{"formula": "Br2 Nb1 Se2", "sg": "C2/m", "case": "positive charge carriers (holes)", "xc": "HSE06 + spin-orbit coupling", "highest power factor over relaxation time (300 K) [×10¹⁰ W/(m K² s)]": 10, "highest power factor over relaxation time (600 K) [×10¹⁰ W/(m K² s)]": 19, "highest power factor over relaxation time (900 K) [×10¹⁰ W/(m K² s)]": 20}
{"formula": "cubic dizirconium carbide", "xc": "r2SCAN", "mean on site force constant (Zr) [N/m]": 218, "mean on site force constant (C) [N/m]": 207}
{"formula": "Hf3ZrO8", "sg": "P1", "xc": "r2SCAN", "rms displacement along one axis at 298 K (Hf) [Å]": 0.053, "rms displacement along one axis at 298 K (Zr) [Å]": 0.054, "rms displacement along one axis at 298 K (O) [Å]": 0.069}
{"formula": "LuPt2Si2", "sg": "P4/nmm", "xc": "r2SCAN", "highest phonon frequency [cm-1]": 414, "mean phonon frequency [cm-1]": 186, "Debye temperature of the mean phonon frequency [K]": 356, "widest phonon gap [cm-1]": 123, "zero point energy [meV/atom]": 34.5, "isochoric specific heat at 298 K [J/(g K)]": 0.184}
{"formula": "MgIn2S4", "sg": "I-42m", "case": "at 300 K", "xc": "r²SCAN+rVV10", "lattice thermal conductivity (a) [W/(m K)]": 9.1, "lattice thermal conductivity (b) [W/(m K)]": 9.1, "lattice thermal conductivity (c) [W/(m K)]": 5.8}
{"formula": "Ca5 N5 V1", "sg": "Pbcm", "xc": "r2SCAN", "electronic permittivity": 5.67, "ionic permittivity": 12.0, "refractive index": 2.38, "birefringence": 0.022, "reflectance below the gap": 0.167, "electronic polarisability [Å³ per formula unit]": 24.4}
{"formula": "Ba3 Cr1 O6", "sg": "Cmc2₁", "xc": "r2SCAN", "remark": "signs depend on the cell's orientation", "piezoelectric stress coefficient (e15) [C/m²]": 0.00, "piezoelectric stress coefficient (e24) [C/m²]": 0.04, "piezoelectric stress coefficient (e31) [C/m²]": -0.14, "piezoelectric stress coefficient (e32) [C/m²]": -0.15, "piezoelectric stress coefficient (e33) [C/m²]": -0.14}
{"formula": "Bi3 Br1 Se4", "sg": "C2/m", "xc": "r²SCAN+rVV10", "rms displacement along one axis at 0 K (Bi) [Å]": 0.039, "rms displacement along one axis at 0 K (Se) [Å]": 0.045, "rms displacement along one axis at 0 K (Br) [Å]": 0.054}
{"formula": "orthorhombic dicalcium germanide", "case": "positive charge carriers (holes)", "xc": "r²SCAN + spin-orbit coupling", "remark": "The undoped crystal's own electrons and holes change the coefficient by 10 μV/K or more up to 10¹⁸ per cm³ at 600 K and up to 10¹⁹ at 900 K, and the second set's often at heavier doping and lower temperature too. Those values, of which some even have their sign reversed, hang on the gap, and on giving electrons and holes the same relaxation time. r2SCAN usually makes a gap too narrow. HSE06 gives these bands a gap of 0.74 eV", "highest power factor over relaxation time (300 K) [×10¹⁰ W/(m K² s)]": 5.4, "highest power factor over relaxation time (600 K) [×10¹⁰ W/(m K² s)]": 12, "highest power factor over relaxation time (900 K) [×10¹⁰ W/(m K² s)]": 17}
{"formula": "B2 Ga2 K2 O7", "sg": "P321", "xc": "r2SCAN", "electronic permittivity": 2.53, "ionic permittivity": 4.56, "refractive index": 1.59, "birefringence": 0.074, "reflectance below the gap": 0.052, "electronic polarisability [Å³ per formula unit]": 14.9}
{"formula": "Sb3SeS3", "sg": "P-1", "case": "holes", "xc": "HSE06 + spin-orbit coupling", "Seebeck coefficient at 600 K (doping 1e+18 per cm³) [μV/K]": -2, "Seebeck coefficient at 600 K (doping 1e+19 per cm³) [μV/K]": -2, "Seebeck coefficient at 600 K (doping 1e+20 per cm³) [μV/K]": -3, "Seebeck coefficient at 600 K (doping 1e+21 per cm³) [μV/K]": -8}
{"formula": "Mn1 O1 S4 Zn4", "sg": "Cm", "case": "600 K", "xc": "r2SCAN", "cubic forces at classical thermal displacements percent of harmonic": 29, "four phonon percent of heat carrying phonons scattering": 22, "tunnelling percent of conductivity": 6}
{"formula": "Cu4ZrS4", "sg": "I-42m", "xc": "r2SCAN", "remark": "signs depend on the cell's orientation", "piezoelectric stress coefficient (e14) [C/m²]": -0.04, "piezoelectric stress coefficient (e36) [C/m²]": -0.15}
{"formula": "Ge1 P2 S6", "sg": "R3", "case": "300 K", "xc": "r²SCAN+rVV10", "lattice thermal conductivity (a) [W/(m K)]": 8.4, "lattice thermal conductivity (b) [W/(m K)]": 8.4, "lattice thermal conductivity (c) [W/(m K)]": 1.9}
{"formula": "La2 Pd1 S3", "sg": "C2/c", "xc": "HSE06 + spin-orbit coupling", "undoped conductivity over relaxation time (900 K) [×10¹⁸ per Ω m s]": 0.00023}
{"formula": "orthorhombic zinc tantalate", "xc": "r2SCAN", "thermal pressure at 300 K (a) [MPa/K]": 3.3, "thermal pressure at 300 K (b) [MPa/K]": 2.9, "thermal pressure at 300 K (c) [MPa/K]": 3.8}
{"formula": "Cr5 S8 Zn1", "sg": "I4̄m2", "case": "300 K", "xc": "r2SCAN", "frequency below which heat is carried (50%) [cm-1]": 58, "frequency below which heat is carried (90%) [cm-1]": 155}
{"formula": "β-cadmium diphosphide", "sg": "P4₃2₁2", "xc": "r2SCAN", "strongest Raman line [cm-1]": 90, "strongest Raman line percent of area": 14, "strongest Raman line efficiency [×10⁻⁹ per cm per sr]": 390, "total Raman efficiency [×10⁻⁹ per cm per sr]": 2700, "mean electronic permittivity": 8.88, "observed": "CdP2 (tetragonal): electronic permittivity 8.1 (single crystal, in the basal plane, 300 K, infrared reflectivity oscillator fit)"}
{"formula": "AgInS₂ (silver indium sulfide)", "sg": "R3̄m", "xc": "r2SCAN", "isochoric specific heat at 298 K [J/(g K)]": 0.330}
{"formula": "S4 Si1 Sn1 Sr1", "sg": "P2₁/m", "case": "positive charge carriers (holes)", "xc": "r²SCAN + spin-orbit coupling", "Seebeck coefficient at 900 K (doping 1e+18 per cm³) [μV/K]": 745, "Seebeck coefficient at 900 K (doping 1e+19 per cm³) [μV/K]": 547, "Seebeck coefficient at 900 K (doping 1e+20 per cm³) [μV/K]": 351, "Seebeck coefficient at 900 K (doping 1e+21 per cm³) [μV/K]": 169}
{"formula": "Mo1 Se4 Te2 W2", "sg": "P6̄m2", "xc": "r²SCAN+rVV10 and r²SCAN", "strongest infrared line [cm-1]": 242, "strongest infrared line's intensity [km/mol]": 331, "total infrared intensity [km/mol]": 355, "highest polar longitudinal frequency [cm-1]": 302}
{"formula": "La2 Mg1 O6 Pt1", "sg": "R3̄", "case": "positive charge carriers (holes)", "xc": "HSE06 + spin-orbit coupling", "Seebeck coefficient at 900 K (doping 1e+18 per cm³) [μV/K]": 809, "Seebeck coefficient at 900 K (doping 1e+19 per cm³) [μV/K]": 611, "Seebeck coefficient at 900 K (doping 1e+20 per cm³) [μV/K]": 412, "Seebeck coefficient at 900 K (doping 1e+21 per cm³) [μV/K]": 213}
{"formula": "Ba2 Ga1 Sc1 Se5", "sg": "Cmc2₁", "case": "300 K", "xc": "r²SCAN+rVV10", "median speed (heat carriers along the best direction) [km/s]": 1.4, "median lifetime (heat carriers along the best direction) [ps]": 9.7}
{"formula": "B2 Ba1 S6", "sg": "Cmce", "case": "600 K", "xc": "r2SCAN", "lattice thermal conductivity within one 100 nm grain (a) [W/(m K)]": 1.3, "lattice thermal conductivity within one 100 nm grain (b) [W/(m K)]": 1.1, "lattice thermal conductivity within one 100 nm grain (c) [W/(m K)]": 0.30}